formula & space group & theory & mass-specific isochoric heat capacity at 298 K [J/g·K] \\
\hline
trigonal Ba3MnSn2O9 & P-3m1, no. 164 & r2SCAN+U & 0.364 \\
rocksalt YN & Fm-3m, no. 225 & r²SCAN & 0.402 \\
monoclinic NaEr(PO4)F & C2/m, no. 12 & r²SCAN & 0.476 \\
cubic La3YO6 & Ia-3, no. 206 & r²SCAN & 0.354 \\
trigonal Th2N2Se & P-3m1, no. 164 & r²SCAN & 0.188 \\
monoclinic HgBeTe2 & Cm, no. 8 & r2SCAN+rVV10 & 0.197 \\
Ho2Zn(SO4)2(TeO3)2 & P-1 & r²SCAN & 0.395 \\
orthorhombic Ca3VN3 & Cmcm, no. 63 & r²SCAN & 0.659 \\
orthorhombic KSCN & Pbcm, no. 57 & r²SCAN & 0.804 \\
monoclinic ZnBe2Te3 & Cc, no. 9 & r²SCAN & 0.282 \\
Sr2GeO4 & I4/mmm & r²SCAN & 0.453 \\
rhombohedral In2AlCrO6 & R3, no. 146 & r2SCAN+U & 0.455 \\
triclinic PdP3O9 & P-1, no. 2 & r²SCAN & 0.585 \\
orthorhombic K2AgBi & Cmcm, no. 63 & r2SCAN+rVV10 & 0.248 \\
monoclinic Rb5LiNiSi2O8 & C2/c, no. 15 & r2SCAN+U & 0.480 \\
tetragonal GdSF & P4/nmm, no. 129 & r²SCAN & 0.326 \\